At the LDA level, neutral antisite Te on the Se sublattice in ordered GaTe<sub>0.75</sub>Se<sub>0.25</sub> (space group No. 156) (32-atom supercell, referenced to the pure elements) (remark: doubtful: it includes the strain energy of another functional's geometry) shows an E<sub>form</sub> of 0.25 eV.
At the PBEsol level, a (10-10)-oriented Pb<sub>5</sub>Sb surface (space group No. 155) (d<sub>slab</sub> = 5.2 Å) shows a work function φ of 4.11 eV.
According to PBE+D3(BJ), an atomically thin sheet of Bi<sub>2</sub>Sb<sub>2</sub>Se<sub>3</sub>Te<sub>3</sub> (space group No. 8) (3 monolayers) (remark: doubtful) has an ionization potential (IP) of 5.35 eV.
At the r²SCAN level, the (110) surface of TlPbI3 (space group Cmcm) (8.7 Å film) shows an ionization potential (IP) of 6.20 eV.
According to PBE+D3(BJ), a sheet of tetradymite-type Sb2SeTe2 (space group R-3m) (2 layers) has an E<sub>vac</sub> − E<sub>CBM</sub> of 4.32 eV.
At the PBEsol0 level, BaSr3Zr4O12 (space group Pm) shows a computed band gap of 5.77 eV.
At the PBE level, a (0 0 1)-oriented AgSr<sub>2</sub>O<sub>4</sub> surface (space group No. 139) (d<sub>slab</sub> = 18.7 Å) shows a work function φ of 4.10 eV.
According to PBE, MgBC (space group No. 187) has a density of states N(E) averaged over approximately E<sub>F</sub> ± 0.2 eV of 0.167 states/eV per atom and an avg. Fermi velocity v<sub>F</sub> of 11.35 10⁵ m/s.
At the revTPSS level, La substituting for Mg (site 2 of 3) in ordered Mg<sub>0.5</sub>Zn<sub>0.5</sub>O (space group No. 8) (sublattice concentration 1/6) (remark: doubtful: it includes the strain energy of another functional's geometry) shows an energy of substitution of 0.52 eV.
According to PBEsol, RuTaO<sub>4</sub> (space group No. 47) has a density of states N(E) averaged over approximately E<sub>F</sub> ± 0.4 eV of 0.587 states/eV per atom.
According to PBE, the (11-20) surface of NbVN2 (space group P-6m2) (5.7 Å film) has a γ<sub>surf</sub> of 2.72 J m-2.
At the PBE+D3(BJ) level, a sheet of 3R-MoSSe (space group R3m) (1 layer) shows an average nearest-neighbour interatomic distance of 2.447 angstrom, a thickness d from the bottommost to the topmost atom of 3.245 angstrom and a lattice parameter a of 3.217 angstrom.
According to PBE, ordered Cd<sub>0.2</sub>Mg<sub>0.8</sub>O (space group No. 8) (remark: doubtful) has a direction-averaged hole mass m<sub>h</sub> (harmonic mean) of 2.320 m₀.
According to MACE-MPA-0 (machine-learned potential), a (11-20)-oriented Zn<sub>2</sub>CaSb<sub>2</sub> surface (space group No. 164) (d<sub>slab</sub> = 6.7 Å) has a γ<sub>surf</sub> of 0.49 J m-2.
At the LDA (VWN) level, a sheet of WSSe (space group P-3m1) (1 layer) (remark: doubtful) shows an electron band mass of 0.62 m₀.
According to LDA, a (1 0 0)-oriented NiTiSi<sub>2</sub> surface (space group No. 59) (d<sub>slab</sub> = 9.6 Å) has a density of states N(E) averaged over approximately E<sub>F</sub> ± 0.2 eV of 0.593 states/eV per atom.
At the r2SCAN+D3(BJ)-ATM level, the neutral Hf vacancy in m-HfO<sub>2</sub> (24 atoms per supercell) shows a total magnetization of the cell of 4 μB and a maximum site-projected spin moment of 0.810 μB.
At the PBE level, a (1 1 0)-oriented cubic FeVSb surface (d<sub>slab</sub> = 8.1 Å) (remark: doubtful) shows a work function φ of 4.25 eV.
At the PBEsol level, the (11-20) surface of CdMnTe2 (space group P-3m1) (4.1 Å film) shows an E<sub>vac</sub> − E<sub>CBM</sub> of 4.51 eV.
At the PBEsol level, a (0 1 0)-oriented Mo<sub>3</sub>TiCN surface (space group No. 44) (d<sub>slab</sub> = 8.5 Å) shows an average nearest-neighbour interatomic distance of 2.048 angstrom, a slab thickness between the outermost nuclei of 6.786 angstrom and a shortest interatomic contact of 1.998 angstrom.
At the r²SCAN level, the (11-20) surface of HfZr2S6 (space group P-3m1) (9.4 Å film) shows an ionization potential (IP) of 5.41 eV.
Measurements on undoped SiO2 (phase not stated) find a band gap of 9.0 eV (indirect). According to HSE06@PBE, the neutral Si vacancy in orthorhombic tridymite (SiO<sub>2</sub>) (space group No. 20) (36 atoms per supercell) has a computed widest band gap in the vicinity of the Fermi level of 2.672 eV, a computed energy separation between the highest filled and lowest empty states of 1.997 eV, a total magnetization of the cell of 2 μB and a maximum site-projected spin moment of 0.518 μB.
According to PBE, Al<sub>4</sub>Ni<sub>3</sub>Cu (space group No. 229) has a density of states N(E) averaged over approximately E<sub>F</sub> ± 0.4 eV of 0.334 states/eV per atom, an arithmetic mean of the Voigt and Reuss shear moduli of 69.31 GPa, a Young's modulus (Voigt–Reuss–Hill average) of 180.2 GPa and an energy relative to the composition-weighted average of NiAl and CuAl in their Pm-3m forms of -21.39 meV per atom.
At the rSCAN level, a neutral Ge-on-Si antisite (site 2 of 5) in GeSi5N8 (space group Pm) (28-atom cell, from the pure elements) (remark: doubtful: it includes the strain energy of another functional's geometry) shows an E<sub>form</sub> of 2.83 eV.
At the PBE+D3(BJ) level, a neutral F interstitial in α-BeBr<sub>2</sub> (Be-rich environment, 30 atoms per supercell) shows an E<sub>form</sub> of -1.04 eV.
At the HSE06@PBE level, Cd3SSeTe (0 1 0) (space group Imm2, #44) (4.4 Å film) shows a computed minimum direct energy gap of 2.347 eV.
According to PBEsol, Ag substituting for In in InAu2Bi (space group P-6m2) (25% Ag) has a density of states N(E) averaged over approximately E<sub>F</sub> ± 0.4 eV of 0.350 states/eV per atom.
At the PBE level, a (0 1 0)-oriented ZrS<sub>2</sub> surface (space group No. 14) (d<sub>slab</sub> = 12.7 Å) (remark: doubtful: it includes the strain energy of another functional's geometry) shows a γ<sub>surf</sub> of 0.92 J m-2.
According to LDA, a (1 0 0)-oriented rutile VO<sub>2</sub> surface (d<sub>slab</sub> = 4.5 Å) (remark: doubtful: it includes the strain energy of another functional's geometry) has a γ<sub>surf</sub> of 1.15 J m-2.
At the r²SCAN level, Zr substituting for Hf in L12 Rh<sub>3</sub>Hf (sublattice concentration 1/8) shows a lattice parameter a of 3.916 angstrom, a mean dopant–neighbour distance over the 12 closest atoms of 2.780 angstrom and a per-atom volume change ΔV/V<sub>0</sub> of 0.188 %.
According to PET-MAD-S 1.6 (machine-learned potential), β-Sn<sub>3</sub>N<sub>4</sub> (remark: without LO-TO splitting) has a highest Γ-point phonon frequency of 755 cm^-1.
At the LDA level, a (1 1 0)-oriented zinc-blende Si<sub>0.5</sub>Ge<sub>0.5</sub> surface (15.8 Å film with H-terminated surfaces) shows an ionization potential (IP) of 4.55 eV.